First-principles data

Formula & System & Method & Remark & IAO partial charge on C in the ground state [e] \\
\hline
SiO2/4H-SiC (polar faces) & C atom (bonded to 1 C at 1.67 Å and 3 Si at 1.93 to 1.94 Å; bonded to the added C; 5.9 Å into the 4H-SiC from the interface at the C face (000-1) of 4H-SiC) at C on Si's site (charge 0; 6.4 Å into the 4H-SiC from the interface at the C face (000-1) of 4H-SiC) in a stack & HSE06 & one small model of the interface & -0.76 \\